DFT results

DFT (r2SCAN) predicts that tantalum silicide (Ta2Si) (I4/mcm, no. 140) has a formation enthalpy of -0.61 eV per atom. Experiment gives Ta2Si (I4/mcm) a formation enthalpy of -125.6 kJ/mol (tetragonal).
DFT (r2SCAN) gives Nb2SnC MAX phase (P63/mmc) a mass density of 8.26 g/cm3, a decomposition energy (negative if stable) of -32 meV/atom, a cohesive energy (E_coh) of 6.42 eV per atom and a density of states at the Fermi level of 0.41 per eV per atom. In the lab, Nb2SnC (P63/mmc) shows a density of 8.4 g/cm³.
DFT (r2SCAN) predicts that Ba3SbBO3 (P63/mmc) has a volume per atom of 24.8 Å³ per atom.
DFT (r2SCAN) gives SnGe2O6 (P4_2/mnm, no. 136) a compression modulus of 234 GPa.